[transition-state theory with Eckart tunneling on ωB97M-V//ωB97X-D3(BJ)] gas-phase reaction Al(CH3CH(CH3)O)(CH3)2 + SiCl(OSiH3)3 → Al(CH3CH(CH3)O)(CH3)Cl + Si(CH3)(OSiH3)3, second reactant: a molecular model of a chloride; surface modeled: silica (remark: not checked against measurements; the pair has a much lower bound form, so the molecule may stay on the site instead; another of the model's groups binds in the highest saddle, which may lie too low): log10 of the rate constant in cm³ molecule⁻¹ s⁻¹ (100 °C, high-pressure limit) = -25.6, log10 of the rate constant in cm³ molecule⁻¹ s⁻¹ (200 °C, high-pressure limit) = -24.1, log10 of the rate constant in cm³ molecule⁻¹ s⁻¹ (300 °C, high-pressure limit) = -23.0, log10 of the rate constant in cm³ molecule⁻¹ s⁻¹ (400 °C, high-pressure limit) = -22.2
[transition-state theory with Eckart tunneling on ωB97M-V//ωB97X-D3(BJ)] gas-phase reaction Al(CH3CH(CH3)O)(CH3)2 + Si(OH)3(Si(OH)3) → Al(CH3CH(CH3)O)(Si(OH)3)(CH3) + Si(OH)3(CH3), second reactant: a molecular model of an oxygen vacancy, which is an Si-Si bond; surface modeled: silica (remark: not checked against measurements; the pair has a much lower bound form, so the molecule may stay on the site instead; another of the model's groups binds in the highest saddle, which may lie too low; a lower saddle may exist; overstated, as the saddle lies below the reactants): log10 of the rate constant in cm³ molecule⁻¹ s⁻¹ (100 °C, high-pressure limit) = -20.0, log10 of the rate constant in cm³ molecule⁻¹ s⁻¹ (200 °C, high-pressure limit) = -19.8, log10 of the rate constant in cm³ molecule⁻¹ s⁻¹ (300 °C, high-pressure limit) = -19.6, log10 of the rate constant in cm³ molecule⁻¹ s⁻¹ (400 °C, high-pressure limit) = -19.5